First-principles data

Compound & System & Method & Remark & Energy barrier for hopping into an adjacent Nb vacancy [eV] \\
\hline
Bi substituted at the Nb position in non-crystalline Ni$_{60}$Nb$_{40}$ & averaged over sites & PBEsol on r²SCAN geometries & not checked against measurements; a learned potential made the glass; only 2 sites gave a value; sites were chosen for an easy hop of the host's atom & 0.35 \\